Tl2Ag5F12 (P-1) was studied in r2SCAN shifted to the HSE06 gap, where its n(0) equals 1.91, its ε∞ equals 3.63, its refractive index at 589 nm equals 2.43, its birefringence in the long-wavelength limit equals 0.230, its Δn at 589 nm equals 1.050 and its photon energy hν at the 1 per micron onset of direct absorption equals 2.02 eV.

ordered MoTe1.5Se0.5 (P-6m2) was studied in r2SCAN+rVV10 shifted to the HSE06 gap, where its n(0) equals 3.92, its ε∞ equals 15.3, its refractive index at 589 nm equals 5.06, its birefringence in the long-wavelength limit equals 0.822, its Δn at 589 nm equals 1.416 and its photon energy hν at the 1 per micron onset of direct absorption equals 1.33 eV.

K3Ca2TcO6 (C2/m) was studied in r2SCAN shifted to the HSE06 gap, where its n(0) equals 2.01, its ε∞ equals 4.04, its birefringence in the long-wavelength limit equals 0.251, its Δn at 589 nm equals 1.904, its photon energy hν at the 1 per micron onset of direct absorption equals 1.77 eV and its calculated onset energy in excess of the band gap Eg equals 0.01 eV.

Within r2SCAN shifted to the HSE06 gap, CaY2F8 (C2/m) is found to have a n(0) of 1.53, an ε∞ of 2.34, a refractive index at 589 nm of 1.54, a birefringence in the long-wavelength limit of 0.036, a Δn at 589 nm of 0.037 and an Abbe number Vd of 100.

Within r2SCAN+rVV10 shifted to the HSE06 gap, ordered Mg0.5Hg0.25Zn0.25Se (I-42m) is found to have a n(0) of 2.41, an ε∞ of 5.79, a refractive index at 589 nm of 2.69, a birefringence in the long-wavelength limit of 0.050, a Δn at 589 nm of 0.115 and a photon energy hν at the 1 per micron onset of direct absorption of 2.16 eV.

Within r2SCAN+U+rVV10 shifted to the HSE06 gap, C2H9FeNO7P2 (P-1) is found to have a n(0) of 1.65, an ε∞ of 2.72, a refractive index at 589 nm of 1.66, a birefringence in the long-wavelength limit of 0.028, a Δn at 589 nm of 0.030 and an Abbe number Vd of 60.

Within r2SCAN+U shifted to the HSE06 gap, K2UI4Br2 (C2/m) is found to have a n(0) of 1.86, an ε∞ of 3.47, a refractive index at 589 nm of 1.93, a birefringence in the long-wavelength limit of 0.051, a Δn at 589 nm of 0.067 and a photon energy hν at the 1 per micron onset of direct absorption of 2.89 eV.

Within r2SCAN shifted to the HSE06 gap, Ca4Ta2O9 (P-3c1) is found to have a n(0) of 1.89, an ε∞ of 3.58, a refractive index at 589 nm of 1.92, a birefringence in the long-wavelength limit of 0.053, a Δn at 589 nm of 0.057 and an Abbe number Vd of 44.